{"compound": "zinc-blende GaP", "space_group": "F-43m", "system": "Si on Ga's site next to a vacancy of Ga", "method": "r2SCAN", "remark": "Si_Ga–v_Ga can rearrange into a lower defect", "transition level ε(+/0) measured from the VBM [eV]": -0.09, "transition level ε(0/-) measured from the VBM [eV]": 0.38, "transition level ε(-/2-) measured from the VBM [eV]": 0.65}
{"compound": "Zn4O(AsO4)2", "space_group": "P21/c", "system": "Si on As's site, site 4e at 0.0 0.52 0.21", "method": "r2SCAN with HSE06 band edges", "remark": "further charges may be stable", "number of unpaired spins in charge state 0": 1, "number of unpaired spins in charge state -1": 0.00}
{"compound": "SrCaSn", "space_group": "Pnma, No. 62", "system": "La replacing Ca (La_Ca)", "method": "HSE06", "transition level ε(+/0) measured from the VBM [eV]": 0.67, "transition level ε(+/0) measured down from the CBM [eV]": 0.00}
{"compound": "Ba₂BiScO₆ (311)", "space_group": "Fm3̄m, No. 225", "system": "terminated by a half-occupied layer of Bi over BaO₃", "method": "r2SCAN", "computed forbidden gap width at the crystal surface [eV]": 1.41}
{"compound": "magnesium thioaluminate", "space_group": "R3̄m, No. 166", "system": "Si replacing Al (Si_Al), under the most favorable growth conditions for the defect", "method": "r2SCAN+rVV10 with HSE06 band edges", "defect formation energy ΔHD,q (q = +1, EF = EV) [eV]": -0.15, "defect formation energy ΔHD,q (q = 0, EF = EV) [eV]": 1.87, "defect formation energy ΔHD,q (q = -1, EF = EV) [eV]": 3.54}
{"compound": "monoclinic hafnium oxide", "space_group": "P2₁/c, No. 14", "system": "defect pair of Ta replacing Hf and Al replacing Hf (Ta_Hf–Al_Hf)", "method": "HSE06", "total magnetisation (charge state +1) [Bohr magnetons]": 1, "total magnetisation (charge state 0) [Bohr magnetons]": 0, "total magnetisation (charge state -1) [Bohr magnetons]": 1, "total magnetisation (charge state -2) [Bohr magnetons]": 2}
{"compound": "Ba₈Sb₄H₂O (101)", "space_group": "I4/mmm, No. 139", "system": "terminated by a half-occupied layer of BaO over Ba, from the bulk band edges", "method": "r2SCAN+rVV10", "CBM depth below vacuum [eV]": 1.59}
{"compound": "LiC₁₂ (0001)", "space_group": "P6/mmm, No. 191", "system": "terminated by 6 C over Li", "method": "r2SCAN+rVV10", "surface formation energy [J/m^2]": 0.24}
{"compound": "B20 PdAl (111)", "system": "terminated by a half-occupied layer of Al over Pd", "method": "r2SCAN", "workfunction [eV]": 4.25}
{"compound": "wurtzite silicon carbide", "system": "Co replacing Si (Co_Si)", "method": "HSE06", "emission linewidth at 300 K for hole capture by the -2 charge state [eV]": 0.39}
{"compound": "ordered Ga₁.₇₅Al₀.₂₅O₃", "space_group": "P1̄, No. 2", "system": "F replacing O (F_O), Wyckoff position 2i (0.45, 0.22, 0.44)", "method": "r2SCAN with HSE06 band edges", "transition level ε(+/0) measured from the VBM [eV]": 4.34, "transition level ε(+/0) measured down from the CBM [eV]": 0.03}
{"compound": "IrAs₂.₂₅P₀.₇₅", "space_group": "Im3̄, No. 204", "system": "configurationally random alloy", "method": "r2SCAN", "atomic volume [A^3/atom]": 18.5}
{"compound": "rocksalt lanthanum monotelluride (111)", "space_group": "Fm3̄m, No. 225", "system": "terminated by a half-occupied layer of Te over La", "method": "r2SCAN+rVV10", "direction-averaged surface stress (tensile positive) [N/m]": 0.7}
{"compound": "zinc-blende SiGe", "space_group": "F-43m", "system": "As on Si's site next to Ga on Si's site, an ordered alloy", "method": "HSE06", "remark": "As_Si–Ga_Si(0) can rearrange into a lower defect", "pair binding energy ((As_Si-Ga_Si)× formed from As_Si• + Ga_Si′, > 0 is attractive) [eV]": 0.29}
{"compound": "C₈H₇KO₂Se", "space_group": "P2₁/c, No. 14", "method": "r2SCAN+rVV10", "E_exf per unit area [meV/Å²]": 12.3, "layer exfoliation energy (ΔE_exf) [meV/atom]": 10, "monolayer IP [eV]": 4.32, "E_vac − E_CBM (monolayer) [eV]": 1.27}
{"compound": "(Lu₀.₃₅Sc₀.₆₅)₂Si₂O₇", "space_group": "C2/m, No. 12", "system": "configurationally random alloy", "method": "r2SCAN", "average nearest-neighbor distance d(Lu–O) [Å]": 2.22, "average nearest-neighbor distance d(Sc–O) [Å]": 2.13}